r2SCAN0 run on orthorhombic yttrium aluminum oxide Y3AlO6 (Cmc21) finished: static dielectric constant = 12.3
r2SCAN+D4 run on trigonal S1 Te1 W1 (P-3m1) finished: magnetic moment = 0.00 μB/atom
r2SCAN+rVV10 run on La3InS6 (R-3) finished: shear modulus = 16 GPa, Young's modulus = 44 GPa
r2SCAN+U with the gap of HSE06, with independent particles run on triclinic gadolinium copper oxide Gd3CuO6 (P-1), gap: HSE06, wavelength: 419, period: 114, width: 34, height: 172 finished: film's refractive index n at 419 nm = 2.68, film's extinction coefficient k at 419 nm = 0.60
r2SCAN+U run on triclinic K4Fe(P3O9)2·4H2O (P-1) finished: shear modulus = 15 GPa, Young's modulus = 38 GPa
r2SCAN run on kesterite Ag2ZnSnTe4 (100) surface finished: surface energy = 0.41 J/m2
PBEsol run on orthorhombic strontium indium oxide Sr7In3O2 (Cmmm) finished: magnetic moment = 0.00 μB/atom
r2SCAN run on orthorhombic barium zinc oxysulfide (Cmcm) finished: lattice thermal conductivity in its best direction at 300 K by the Boltzmann equation in r2SCAN = 4.09 W/(m K)